Computed values

PW91 predicts that the (110) surface of C49 HfSi2 [Cmcm] (14.3 Å film) has a N(E) within ~0.2 eV of E_F of 0.329 states/eV per atom.

PBEsol predicts that the (001) surface of Mg2LaNi [Cmcm] (4.1 Å film) has a N(E) within ~0.2 eV of E_F of 0.941 states/eV per atom.

LDA predicts that a (100)-oriented surface of monoclinic NbAs2 (niobium diarsenide) [No. 12] (d_slab = 8.1 Å) has a N(E) within ~0.2 eV of E_F of 0.475 states/eV per atom.

PBE gives CoCu2 [I4/mmm] a N(E) within ~0.2 eV of E_F of 0.795 states/eV per atom, an average electron speed at the Fermi level of 3.609 10⁵ m/s, a DOS spin polarization near E_F of -61.05 % and a largest local magnetic moment (spin contribution) of 1.598 μ_B.